Computed values

Ga4TeSe2S (P3m1), Ge(Ga) (site 2 of 4), substituted fraction x = 1/16
functional: DFT-LDA
remark: doubtful: it includes the strain energy of another functional's geometry
substitution energy: 1.59 eV

NbWMo2Se8 (niobium tungsten molybdenum selenide) (P-6m2), As(Se) (site 4 of 4), substituted fraction x = 1/24
functional: PET-OMat-S (machine-learned potential)
remark: doubtful: it includes the strain energy of another functional's geometry
substitution energy: 1.18 eV